DFT results

## HfSnSi2O8 (space group Cmmm), neutral interstitial H, 48-atom cell, from the pure elements
OFR2 results
remark: doubtful: it includes the strain energy of another functional's geometry
defect formation energy: 2.12 eV

## FeNi2(110) surface (space group I4/mmm), 8.7 Å film
WC results
density of states within about 0.2 eV of the Fermi level: 0.966 states/eV per atom
spin polarisation near the Fermi level: -56.44 %
largest spin moment on one atom: 2.961 μB

## Zn2CdTe3(100) surface (space group Cmc21), 19.7 Å film
HSE06 results
calculated smallest direct gap: 2.286 eV

## FeCo5Ni2(100) surface (space group I4/mmm), 6.9 Å film
r2SCAN+rVV10 results
work function: 4.54 eV

## Mg4NiAu2 (space group R-3m)
r2SCAN results
lattice constant a: 4.476 Å
lattice constant c: 21.77 Å

## Hf2ZnN (space group Cmcm)
PBEsol results
density of states within about 0.4 eV of the Fermi level: 0.423 states/eV per atom

## WAlO4 (space group Cmmm), substitutional Re on the W site, 1 in 4
AM05 results
remark: doubtful: the cells may differ in a second way, such as a distortion that only some of them made, so their differences needn't come from the stated change
density of states within about 0.4 eV of the Fermi level: 0.125 states/eV per atom
spin polarisation near the Fermi level: 17.21 %
largest spin moment on one atom: 0.588 μB

## TiPtAuCu(100) surface (space group I-4m2), 9.7 Å film
r2SCAN+SOC results
density of states within about 0.2 eV of the Fermi level: 0.689 states/eV per atom

## IrNi7GeSi7 (space group Pm), Au substituting for Ni (site 7 of 7), 1 in 14
LDA results
density of states within about 0.4 eV of the Fermi level: 0.289 states/eV per atom

## scheelite-type lithium scandium tetrafluoride(001) surface, 7.5 Å film
HSE06 results
surface energy: 0.36 J/m2

## Cd2ZnS2Te(11-20) surface (space group P3m1), 4.1 Å film
HSE06 results
electron affinity: 3.23 eV

## MoPt6Ni5 (space group Cmmm), neutral Pt vacancy (next to 2 Mo, 6 Ni and 4 Pt), 36-atom cell, from the pure elements
PBEsol results
defect formation energy: 1.84 eV